Task: estimate the OFR2 result for Fe1 Tc2 (I4/mmm, no. 139).
Answer: atomic volume 13 Å³ per atom

Task: estimate the r²SCAN result for KHg4In2 (I4/mmm).
Answer: atomic volume 27 Å³ per atom

Q: What does optB86b-vdW give for SnGeSe2 (R3m)?
A: The atomic volume is 25 Å³ per atom.

Task: estimate the r2SCAN+rVV10 result for Cs1 N4 Ta1 W1 (P31m, no. 157).
Answer: atomic volume 20 Å³ per atom

Q: What does r²SCAN give for Hg4Cd30Te (P3)?
A: The atomic volume is 23 Å³ per atom.

Q: What does r²SCAN give for Nd7 Pt3 (P6<sub>3</sub>mc, no. 186)?
A: The atomic volume is 29 Å³ per atom.

Task: estimate the r²SCAN result for Br10 C2 Ca1 Li1 Pr5 (Cm, no. 8).
Answer: atomic volume 29 Å³ per atom

Q: What does HSE06 give for H5 La1 O1 Sr2 (Imm2, no. 44)?
A: The atomic volume is 16 Å³ per atom.

Q: What does r²SCAN give for Ba7 F17 Y1 (F-43m, no. 216)?
A: The atomic volume is 18 Å³ per atom.

Task: estimate the r²SCAN result for B2 Fe2 Pt1 (Cmmm, no. 65).
Answer: atomic volume 10 Å³ per atom

Q: What does r2SCANh give for KBa2BiI2 (P-3m1)?
A: The atomic volume is 47 Å³ per atom.

Task: estimate the r²SCAN result for Mg4Rh6PtAs6 (Im-3m).
Answer: atomic volume 16 Å³ per atom

Q: What does r2SCAN+rVV10 give for Sb1 Te2 (C2/m, no. 12)?
A: The atomic volume is 35 Å³ per atom.

Task: estimate the r²SCAN result for Ag3 Al5 S9 (P1, no. 1).
Answer: atomic volume 22 Å³ per atom

Task: estimate the r2SCAN+rVV10 result for Y(O2)(OH)·3H2O (P21/m).
Answer: atomic volume 9 Å³ per atom

Task: estimate the r²SCAN result for Ni3As5 (Cmc21).
Answer: atomic volume 16 Å³ per atom

Task: estimate the r2SCAN+rVV10 result for O16 Ti5 W2 (C2/m, no. 12).
Answer: atomic volume 12 Å³ per atom

Q: What does r2SCAN+U give for Li2 Na1 Ni2 O4 (C2/m, no. 12)?
A: The atomic volume is 10 Å³ per atom.

Q: What does r²SCAN give for B12 Ce1 In9 O36 Sc2 (P-3, no. 147)?
A: The atomic volume is 11 Å³ per atom.

Q: What does r2SCAN+U give for Mg5 Ni3 O18 Ta4 (P3, no. 143)?
A: The atomic volume is 11 Å³ per atom.

Task: estimate the r²SCAN result for C2 O6 Sn1 (P2<sub>1</sub>/c, no. 14).
Answer: atomic volume 11 Å³ per atom

Task: estimate the r2SCAN+U result for CuTiO3 (P-1).
Answer: atomic volume 11 Å³ per atom

Q: What does r²SCAN give for Ga3 La2 Pd4 (Cmce, no. 64)?
A: The atomic volume is 19 Å³ per atom.

Task: estimate the r2SCAN+rVV10 result for Cd3 La1 P1 Se3 (R3m, no. 160).
Answer: atomic volume 28 Å³ per atom

Task: estimate the r2SCAN+U result for triclinic perovskite BiNiO<sub>3</sub>.
Answer: atomic volume 12 Å³ per atom

Q: What does r²SCAN give for Al1 As3 Ca3 (Pnma, no. 62)?
A: The atomic volume is 25 Å³ per atom.

Task: estimate the HSE06 result for Co1 Mn1 O6 Y2 (Cm, no. 8).
Answer: atomic volume 12 Å³ per atom

Task: estimate the r²SCAN result for Sr4Ti3GeO12 (P4/mmm).
Answer: atomic volume 12 Å³ per atom

Task: estimate the r²SCAN result for Ga6 Ge2 Ni4 Zn1 (R-3m, no. 166).
Answer: atomic volume 14 Å³ per atom

Task: estimate the r²SCAN result for B1 Bi2 Hf2 (P-3m1, no. 164).
Answer: atomic volume 24 Å³ per atom

Task: estimate the r2SCAN+U result for Ca1 O5 Ti3 (P2<sub>1</sub>/m, no. 11).
Answer: atomic volume 11 Å³ per atom

Task: estimate the PBEsol result for N7 Sc2 Ti6 (Fm-3m, no. 225).
Answer: atomic volume 10 Å³ per atom